* GaInAsN (R3m): PW91 density of states within about 0.2 eV of the Fermi level 0.280 states/eV per atom
* NbSe4V (P-6m2, #187), (0001)-plane biaxial strain: +1.6%: DFT-LDA density of states within about 0.2 eV of the Fermi level 0.754 states/eV per atom, spin polarisation near the Fermi level -17.40 %, largest spin moment on one atom 0.775 μB
* Co2Fe3Ni (P4/mmm, #123): GGA-PBEsol density of states within about 0.2 eV of the Fermi level 1.096 states/eV per atom, spin polarisation near the Fermi level -71.48 %, largest spin moment on one atom 2.786 μB
* SnPbGe2 (P-4m2): GGA-PBEsol (remark: doubtful) density of states within about 0.2 eV of the Fermi level 0.112 states/eV per atom
* PtSi2Ti (Pmmm, #47): GGA-PBE density of states within about 0.2 eV of the Fermi level 0.539 states/eV per atom, mean Fermi velocity 4.635 10⁵ m/s
* LaNi2P2 (I4/mmm): r²SCAN density of states within about 0.2 eV of the Fermi level 0.367 states/eV per atom
* FeNi2 (I4/mmm, #139): DFT-LDA density of states within about 0.2 eV of the Fermi level 1.002 states/eV per atom, mean Fermi velocity 3.100 10⁵ m/s, spin polarisation near the Fermi level -30.78 %, largest spin moment on one atom 2.286 μB, energy relative to the Cmmm structure 6.58 meV/atom
* GaHg3 (P6_3/mmc, #194): GGA-PBE density of states within about 0.2 eV of the Fermi level 0.354 states/eV per atom